r²SCAN run on RhPCl2, sheet (remark: doubtful) finished: ionisation energy = 7.40 eV
SCAN run on Pb4SSe3 (0 1 0) in C2/m, slab thickness = 10.7 Å finished: ionisation energy = 4.69 eV
PBEsol run on NaAcPb2S4 in I4/mmm, (100) surface, 11.8 Å film finished: ionisation energy = 4.39 eV
LAK run on GaAlSb2 in Pmn21, (100) surface, 8.7 Å film finished: ionisation energy = 5.08 eV
HSE06 run on MgHfPt2Bi2 (1 1 0) in I-42d, slab thickness = 9.1 Å finished: ionisation energy = 4.19 eV
LAK run on LaOAt, 2D form finished: ionisation energy = 6.12 eV
PBEsol run on MnPt3O8, neutral v_Pt center in a sheet, 36 atoms per supercell (remark: not the ground state) finished: ionisation energy = 7.19 eV
WC run on LiBa2AgP2 in P-6m2, (11-20) surface, 11.1 Å film finished: ionisation energy = 3.24 eV
PBEsol run on PbSbO2I in P21/m, (110) surface, 11.0 Å film finished: ionisation energy = 5.87 eV
r²SCAN run on La5As4Bi (1 1 0) in I4/mmm, slab thickness = 6.2 Å finished: ionisation energy = 3.81 eV
HSE06 run on Na4GaI5 in C2/m, (010) surface, 9.1 Å film finished: ionisation energy = 5.72 eV
r²SCAN run on Ba2Y2Ge2O (1 0 0) in I4/mmm, slab thickness = 4.6 Å finished: ionisation energy = 1.94 eV